First-principles data

Crystal & Case & Functional & Average Ni–N(amine) bond length [Å] & avg. d(Ni–O_carboxyl) [Å] & Mean bond length from Ni to the ligand's thiol S [Å] & Mean Ni–O(aqua) distance [Å] & Number of hydrogen bonds donated to outer-sphere water molecules & no. of H-bonds accepted from outer H₂O \\
\hline
[Ni(C$_3$H$_5$NO$_2$S)(H$_2$O)$_3$] dissolved in water & octahedral, triplet, ligand bound by 1 amine N, 1 carboxyl O and 1 thiol S; ligand, in any protonation state: L-cysteinate & B3LYP-D4/C-PCM with 12 explicit outer waters & 2.077 & 2.156 & 2.441 & 2.146 & 8 & 7 \\